Simulation summary

When Ni(CH2CHCH) adsorbed on Al/Ni-terminated NiAl(110) precovered with 6.4 Al(CH3) per nm² (0.94 nm² cell) is calculated with rev-vdW-DF2 (remark: the layer rearranges into a higher form than its reference, and a lower one may exist; an adsorbed state may be short-lived), the nearest-neighbour Ni_ads–Al_surf distance is 2.25 Å and the nearest-neighbor distance from adsorbate Ni to surface Ni is 2.70 Å.